DFT results

Task: estimate the r2SCAN with HSE06 band edges result for a TiAl3 contact on AlGaN2(000-1) (remark: this method failed its lab check).
Answer: electron barrier 1.39 eV and hole barrier 2.79 eV

Task: estimate the r2SCAN with hybrid band edges result for a-Ti0.6Y0.4O1.8 on a GaN substrate (remark: a learned potential made the glass; this method failed a lab check: barrier for electrons).
Answer: electron barrier 1.035 eV